Simulation summary

compound	case	theory	remark	ΔE_seg,FS from substitutional bulk Ta, solute in as-cleaved position, negative if bound [eV]
Cu at the Σ3 (111)[1-10] symmetric tilt grain boundary of bcc Ta	solute coverage of one atom per 0.76 nm²	DFT-r2SCAN	not checked against measurements; the host has moments that may be an artifact	-1.03